Q: What does HSE give for Ni2Al3 [I4/mmm, no. 139]?
A: The cell volume per atom is 12.5 Å^3/atom.

Q: What does HSE give for MoPd2 [I4/mmm]?
A: The near-Fermi-level density of states (DOS, window half-width ≈ 0.4 eV) is 0.567 states/eV per atom, the Hill-averaged shear modulus GH is 96.61 GPa, the isotropic Young's modulus in the Voigt–Reuss–Hill (VRH) scheme is 252.6 GPa, the C11 is 410.1 GPa, the C12 is 98.14 GPa and the C13 is 155.9 GPa.

Task: estimate the SOGGA result for Zr2Rh [I4/mmm, no. 139].
Answer: near-Fermi-level density of states (DOS, window half-width ≈ 0.4 eV) 0.853 states/eV per atom

Task: estimate the BEEF-vdW result for HfZrAl3 [Cc, no. 9] (m/n superlattice, m = 2, n = 2).
Answer: cell volume per atom 18.4 Å^3/atom

Task: estimate the SG4 result for Zr2Nb2AlGa [P4mm, no. 99] (m/n superlattice, m = 1, n = 1).
Answer: near-Fermi-level density of states (DOS, window half-width ≈ 0.4 eV) 0.835 states/eV per atom

Q: What does vdW-DF3-opt2 give for an atomically thin sheet of silicon phosphide (SiP) (two monolayers in the same orientation, phosphorus above phosphorus)?
A: The conduction band minimum below the vacuum level is 4.69 eV.

Q: What does r²SCAN give for A15 Cr3Rh [Pm-3n, no. 223]?
A: The formation energy per atom is 0.30 eV atom⁻¹.

Task: estimate the r²SCAN result for In2AlGaN2As2 [Pc] (2 + 2 superlattice).
Answer: near-Fermi-level density of states (DOS, window half-width ≈ 0.4 eV) 0.077 states/eV per atom

Q: What does r²SCAN give for WRh2Ni [I4/mmm]?
A: The cell volume per atom is 13.4 Å^3/atom.

Task: estimate the HSE result for CoNiSi2 [Pmm2, no. 25] (m/n superlattice, m = 3, n = 3).
Answer: near-Fermi-level density of states (DOS, window half-width ≈ 0.4 eV) 0.142 states/eV per atom, spin polarisation in the vicinity of the Fermi level -15.35 % and maximum site-projected spin moment 0.803 μB

Task: estimate the HSE12 result for an atomically thin sheet of MgSnSi2O6 (parallel-stacked bilayer, Sn on top of Mg) (remark: doubtful).
Answer: conduction band minimum below the vacuum level 0.62 eV

Task: estimate the rVV10 result for an atomically thin sheet of Mn2SSe2 (bilayer, 180° twist, Se on top of Se).
Answer: near-Fermi-level density of states (DOS, window half-width ≈ 0.2 eV) 0.507 states/eV per atom, spin polarisation in the vicinity of the Fermi level 27.65 %, maximum site-projected spin moment 3.709 μB and interlayer binding energy of the bilayer 0.349 J m-2